Mg₃MoN₃ in Cmcm; r2SCAN+SOC; electronic density of states near the Fermi level (within about 0.4 eV) 0.124 states/eV per atom
Al4PAsSb2 in Amm2, Se substituting for P, 1 in 4; hybrid DFT (HSE06) (remark: doubtful); net μ_spin per cell 0.500 μ_B; maximum atom-resolved spin moment 0.014 μ_B
cubic perovskite CsYbBr₃, Cl at the Br position (Cl_{Br}), 1-in-24 replacement; DFT (r2SCAN); energy of substitution -0.39 eV
CsCeS₂ in R-3m; DFT (PBEsol); maximum atom-resolved spin moment 0.902 μ_B
KNaZnSe2, (001) film, about 8 Å thick (on the ordered crystal's own axes), with Te for the outermost Se; DFT (PBEsol); E_vac − E_VBM 4.75 eV
ZrTiSe₄ in P2/m, Bi at the Se position (Bi_{Se}) (next to 2 Ti and 1 Zr), doped with 6.25% bismuth; r2SCAN+D3(BJ); electronic density of states near the Fermi level (within about 0.4 eV) 0.331 states/eV per atom
CrAs2 in C2/m, (100) surface, 3.8 Å film; DFT (r2SCAN); electronic density of states near the Fermi level (within about 0.2 eV) 0.564 states/eV per atom; spin polarization near E_F 37.06 %; maximum atom-resolved spin moment 2.785 μ_B
M-fergusonite SmNbO₄, (010) surface, 5.5 Å thick; DFT (PBEsol); WF 6.48 eV
Fe₃PtPdNi₃ in P4mm, Cu at the Pd position (Cu_{Pd}), 1-in-4 replacement; DFT (PBEsol); electronic density of states near the Fermi level (within about 0.4 eV) 1.024 states/eV per atom; spin polarization near E_F -40.77 %; net μ_spin per cell 42.77 μ_B; maximum atom-resolved spin moment 2.869 μ_B
PbGeSn₂Se₃Te in Amm2; r2SCAN+rVV10; average electron effective mass 0.25 mₑ
BaZrN₂ in P4/nmm; DFT (PBEsol); V/N 17.8 Å³/atom
Ba2PtAs2 in C2/m, (010) surface, 6.4 Å film; WC (remark: doubtful: it includes the strain energy of another functional's geometry); surface formation energy 0.92 J m-2